Crystal  Space group  System  Method  Cleavage energy E_cl [J/m2]
HfPtS4  C2/m  sheet, 2 layers  rev-vdW-DF2  0.30
C2F6MgO6S2  R-3  two-dimensional (2D) nanosheet, number of layers: 1  r2SCAN+D3(BJ)  0.12
platinum disulfide (PtS2)  Pbca  two-dimensional (2D) nanosheet, 3-layer slab  rev-vdW-DF2  0.39
titanium monotelluride (TiTe)  P4/nmm  two-dimensional (2D) nanosheet, 2-layer slab  rVV10  0.56
CrGaSe3  P21/m  sheet, 2 layers  rVV10  0.33
CaITeTl  R3m  two-dimensional (2D) nanosheet, 3-layer slab  rVV10  0.65
PtSSe  C2/m  sheet, 3 layers  r2SCAN+D3(BJ)  0.45
Zr4SnSe10  C2/m  sheet, 2 layers  HSE06+D3  0.25